Calculated properties

Formula & Space group & Functional & K0 [GPa] \\
\hline
Ba2CsO8TlV2 & P21 & r²SCAN & 51 \\